First-principles data

Al,P-codoped polar orthorhombic Hf0.5Zr0.5O2 (Pca2₁) with 6.25% Al and 6.25% P on the cation sites, fully relaxed, one Hf14Zr14Al2P2O64 special quasirandom structure (SQS), single-domain, x_1 along the long axis and x_3 along P, with P referenced to fluorite / DFT (PBEsol) (remark: not checked against measurements; uncertain, as one strain is very soft) / piezoelectric constant d31 -3.5 pm/V / piezoelectric constant d32 -2.8 pm/V / piezoelectric constant d15 -2.3 pm/V / piezoelectric constant d24 10.6 pm/V